Calculated properties

At the r2SCAN meta-GGA level, Mg5ZnO6 in P-6m2 shows an average electron effective mass of 0.39 m_0.
According to vdW-DF, BVO$_4$ in I-4 ([110] axis strained uniaxially by +1.6%) (remark: doubtful) has an average electron effective mass of 2.86 m_0.
At the DFT (PBEsol) level, PbMgSeTe in R3m shows an average electron effective mass of 0.22 m_0.
At the SCAN level, Na3GaF6 in Fm-3m shows an average electron effective mass of 0.56 m_0.
According to GLLB-SC, SnSi$_3$O$_8$ in C2/m (ε$_{biax}$ = +1% in the (100) plane, all other strains zero) has an average electron effective mass of 0.41 m_0.
At the DFT (PBEsol) level, Al$_2$GaPAs$_2$ in Imm2 (remark: doubtful) shows an average electron effective mass of 0.33 m_0.
At the DFT (PBEsol) level, Pb$_2$HfTiO$_6$ in P4mm (remark: doubtful) shows an average electron effective mass of 0.47 m_0.
At the DFT (PBEsol) level, ScCu$_2$InO$_4$ in P2/m ([100] axis strained uniaxially by -4.5%) shows an average electron effective mass of 0.61 m_0.
At the DFT (PBEsol) level, InAlN$_2$ in P3m1 shows an average electron effective mass of 0.13 m_0.
According to WC, monoclinic Ag$_2$CO$_3$ ([010] axis strained uniaxially by -2.4%) has an average electron effective mass of 0.81 m_0.
According to DFT-LDA, Sn$_7$ZnO$_8$ in Pmm2 (ε$_{biax}$ = -1.5% in the (001) plane, all other strains zero) has an average electron effective mass of 0.39 m_0.
At the r2SCAN meta-GGA level, Ag$_2$InNbO$_5$ in P4mm (remark: doubtful: the gap is so narrow that the bands may be inverted) shows an average electron effective mass of 0.28 m_0.
At the DFT (PBE) level, zinc-blende GaN (under 3 GPa) shows an average electron effective mass of 0.15 m_0. Measurements on GaN (zincblende, F-43m) at ambient pressure find an electron mass of 0.15 m_e (band edge).
At the DFT (PBE) level, Cs$_2$SnCdI$_6$ in P4/m (under biaxial strain of +0.75% in the (100) plane) (remark: doubtful) shows an average electron effective mass of 0.36 m_0.
According to LAK, CsPt$_2$Se$_3$ in R-3m has an average electron effective mass of 0.41 m_0.
At the r2SCAN meta-GGA level, Mg3Zn5S8 in Pm (+1% biaxial strain in the (100) plane) shows an average electron effective mass of 0.22 m_0.